crystal; symmetry; system; method; remark; isotropic ⁸⁹Y hyperfine coupling a [MHz]; axial ⁸⁹Y hyperfine coupling b (A∥ = a + 2b) [MHz]
cubic yttrium sesquioxide; Ia3̄; (Ca_{Y}–N_{O}) defect complex, charge -1, spin 1/2, on the Y site with 6 O at a mean 2.28 Å, about C1 symmetry, nucleus: Y with 1 N at 2.27 Å and 5 O at 2.27 to 2.33 Å, 2.27 Å from the atom with the most spin; PBEsol on HSE06 geometries; the isotropic part lacks core polarization; 8.18; -0.21